Calculated properties

When U₃AlCs₂O₁₂ [R3̄m] is calculated with r²SCAN, the real permittivity ε′ at 633 nm is 3.8 and the dielectric loss factor ε″ at 633 nm wavelength is 0.39.
We ran r²SCAN on CuCaP₂ [Cmcm] and found that its real permittivity ε′ at 633 nm is -0.82 and its dielectric loss factor ε″ at 633 nm wavelength is 6.6.
We ran r²SCAN on Rh₈La₃Ca [R3m] and found that its real permittivity ε′ at 633 nm is -11 and its dielectric loss factor ε″ at 633 nm wavelength is 22.
We ran r²SCAN on Zn₂Rh₃La [P6/mmm] and found that its real permittivity ε′ at 633 nm is -8.7 and its dielectric loss factor ε″ at 633 nm wavelength is 17.
We ran r²SCAN on YHfCu2 [P4/mmm] and found that its real permittivity ε′ at 633 nm is 0.01 and its dielectric loss factor ε″ at 633 nm wavelength is 12.
When Hf₃B₂Bi [P6₃/mmc] is calculated with r²SCAN, the real permittivity ε′ at 633 nm is -3.7 and the dielectric loss factor ε″ at 633 nm wavelength is 22.
When AlW₅Ta₆ [Immm] is calculated with r²SCAN, the real permittivity ε′ at 633 nm is -0.60 and the dielectric loss factor ε″ at 633 nm wavelength is 27.
We ran r²SCAN on AlNiPt₂ [Cmmm] and found that its real permittivity ε′ at 633 nm is -3.1 and its dielectric loss factor ε″ at 633 nm wavelength is 23.
We ran r²SCAN on Pd₈Nb₂Ti [C2/m] and found that its real permittivity ε′ at 633 nm is 6.8 and its dielectric loss factor ε″ at 633 nm wavelength is 31.
When Ca2CuGe3 [P6/mmm] is calculated with r²SCAN, the real permittivity ε′ at 633 nm is 15 and the dielectric loss factor ε″ at 633 nm wavelength is 15.
We ran r²SCAN on Rh₆ScSiP₃ [P6̄] and found that its real permittivity ε′ at 633 nm is 7.3 and its dielectric loss factor ε″ at 633 nm wavelength is 20.
We ran r²SCAN on V2NiPd [P4/mmm] and found that its real permittivity ε′ at 633 nm is 1.4 and its dielectric loss factor ε″ at 633 nm wavelength is 28.
We ran r²SCAN on tetragonal Ni₂BaAs₂ and found that its real permittivity ε′ at 633 nm is 0.62 and its dielectric loss factor ε″ at 633 nm wavelength is 8.6.
We ran r²SCAN on Cu₅Ge [C2/m] and found that its real permittivity ε′ at 633 nm is -11 and its dielectric loss factor ε″ at 633 nm wavelength is 12.
When W7Co6 [R-3m] is calculated with r²SCAN, the real permittivity ε′ at 633 nm is -0.61 and the dielectric loss factor ε″ at 633 nm wavelength is 31.
When ZnRh₄La₂As₃ [P4̄m2] is calculated with r²SCAN, the real permittivity ε′ at 633 nm is 2.6 and the dielectric loss factor ε″ at 633 nm wavelength is 17.
When Ga₃IrY [Pm3̄m] is calculated with r²SCAN, the real permittivity ε′ at 633 nm is 7.3 and the dielectric loss factor ε″ at 633 nm wavelength is 20.
When Ge₂AsTe₃ [Immm] is calculated with r2SCAN+rVV10, the real permittivity ε′ at 633 nm is -38 and the dielectric loss factor ε″ at 633 nm wavelength is 28.
When NaPtPb2 [Cmcm] is calculated with r²SCAN, the real permittivity ε′ at 633 nm is -5.0 and the dielectric loss factor ε″ at 633 nm wavelength is 15.
When In₃Ba₈ [Pm3̄m] is calculated with r²SCAN, the real permittivity ε′ at 633 nm is -2.7 and the dielectric loss factor ε″ at 633 nm wavelength is 7.4.
We ran r²SCAN on CuFe₄Mo [F4̄3m] and found that its real permittivity ε′ at 633 nm is 1.4 and its dielectric loss factor ε″ at 633 nm wavelength is 28.
When IrRhMnW [Pmmm] is calculated with r²SCAN, the real permittivity ε′ at 633 nm is 15 and the dielectric loss factor ε″ at 633 nm wavelength is 44.
We ran r²SCAN on Ga₃Ni₄La₂ [Cmce] and found that its real permittivity ε′ at 633 nm is -1.3 and its dielectric loss factor ε″ at 633 nm wavelength is 22.
We ran r²SCAN on Bi₃Ga₃La₁₀ [P6̄2m] and found that its real permittivity ε′ at 633 nm is 0.41 and its dielectric loss factor ε″ at 633 nm wavelength is 16.